At the HSE06 level, the (Sr_Hf–H_i) defect complex in HfO2 (space group Pca21) (charge 0, spin 1/2, about C1 symmetry, nucleus: Hf with 7 O at 2.01 to 2.27 Å, 3.99 Å from the atom with the most spin) (remark: this charge is never the stable one; the electron may be partly the host's own; the isotropic part lacks core polarization) shows a ¹⁷⁷Hf A-tensor eigenvalue of smallest magnitude of 14.9 MHz, a hafnium-177 hyperfine interaction tensor eigenvalue with the middle absolute value of 15.2 MHz and a largest-magnitude principal value of the ¹⁷⁷Hf hyperfine tensor of 29.4 MHz.